Calculated properties

crystal	system	theory	remark	decadic logarithm of the gas permeability coefficient in mol·m⁻¹·s⁻¹·Pa⁻¹ for that cell at infinite dilution and 200 °C	decadic logarithm of the gas permeability coefficient in mol·m⁻¹·s⁻¹·Pa⁻¹ for that cell at infinite dilution and 400 °C
glassy GeO2	one H2O molecule, diffusion bottleneck in a single cell, its center 2.72 Å from the closest atom of the guest-free glass, closest contact d(H–O) = 1.99 Å	transition-state theory on r2SCAN+rVV10	not checked against measurements; a learned potential made the glass; what the saddle joins is unconfirmed; one of the path's saddles is unconfirmed, so the barrier may be too low; a lower path may be missing; uncertain by an order of magnitude or more; a real film may be far more permeable	-12.0	-12.6